## NiAgBr6 (space group C2/m)
r²SCAN+D3(BJ) results
formation energy per atom: -0.43 eV atom⁻¹

## Y$_{5}$Ge$_{2}$O$_{12}$ (space group C2/m)
MACE-MPA-0 (machine-learned potential) results
mean atomic volume: 13.3 Å^3/atom

## MnMg$_{6}$As$_{2}$ (space group P-62m), uniaxial strain ε = -0.75% along [0001]
DFT (PBEsol) results
average Poisson strain: 0.222 %

## Ba2CdF6 (space group I4/mmm), on the lattice of Ba2MgF6
vdW-DF2 results
computed electronic band gap: 3.92 eV

## CuCd$_{7}$ (space group Fmmm), in the Ag$_{7}$Cu lattice
HSE12s results
computed electronic band gap: 0.00 eV

## CaIn4As2 (space group C2/m)
DFT (r2SCAN) results
mean atomic volume: 25.8 Å^3/atom

## Co$_{6}$Nb$_{4}$Ta$_{3}$ (space group R-3m)
MACE-MPA-0 (machine-learned potential) results
VRH shear modulus G: 85.15 GPa
Young's modulus (Voigt–Reuss–Hill average): 228.0 GPa
elastic stiffness coefficient c$_{11}$: 364.8 GPa
elastic stiffness coefficient c$_{12}$: 168.1 GPa
elastic stiffness coefficient c$_{13}$: 168.8 GPa
elastic stiffness coefficient c$_{33}$: 380.4 GPa

## Zn$_{2}$SnCuO$_{4}$ (space group Imm2), pressurized to 2 GPa
r²SCAN+D3(BJ) results
density of states within about 0.2 eV of the Fermi energy: 0.246 states/eV per atom

## Fe$_{2}$YLaCGe$_{2}$ (space group Cm), uniaxial strain ε = +0.5% along [100]
DFT (r2SCAN) results
density of states within about 0.2 eV of the Fermi energy: 0.502 states/eV per atom
total energy per atom referenced to zero strain: 0.264 meV per atom
axial stress under uniaxial loading (tensile positive): 1.060 GPa

## face-centered cubic nickel
CHGNet 0.3.0 (machine-learned potential) results
polycrystalline longitudinal sound velocity: 5.826 km/s
speed of sound (shear waves, polycrystal): 2.753 km/s
elastic Debye temperature θ$_{D}$: 417.9 K
experimental value: longitudinal speed of sound 5850 m/s, transverse speed of sound 3.13 km/s, Debye temperature 375 K (fcc, mean value)

## BeNaKGeCl$_{6}$ (space group R3), -1% equibiaxial strain in (0001)
DFT (r2SCAN) results
mean atomic volume: 27.8 Å^3/atom

## Pb$_{3}$GeS$_{3}$Se (space group R3m), in the Pb$_{3}$SnS$_{3}$Se lattice
DFT (r2SCAN) results
harmonic mean of the directional hole effective masses: 0.201 m₀